Calculated properties

copper sulfate (CuSO₄) in P2₁/m, 2D form, 1L / rVV10 (remark: not the ground state) / largest atomic spin magnetic moment 0.599 μB
InAl3AsSb3 in Cm / GGA-PBEsol / V/N 28.7 Å3/atom
BaNiGe in Pnma / HISS / DOS within ~0.4 eV of E_F 0.377 states/eV per atom
Ta₂MoVS₈ in Pmm2, neutral sulfur vacancy (Vac(S)) (next to 1 Mo and 2 Ta), 24-atom cell, chemical potentials of the pure elements / LDA (remark: doubtful: it includes the strain energy of another functional's geometry) / E_f 3.66 eV